Simulation summary

Calculations on Sr2Cr2F10·H2O in Cmce with r²SCAN+U yield a nearest neighbours (O–H) of 0.98 Å, a nearest neighbours (H–F) of 1.64 Å, a nearest neighbours (Cr–F) of 1.89 Å and a nearest neighbours (Sr–F) of 2.46 Å.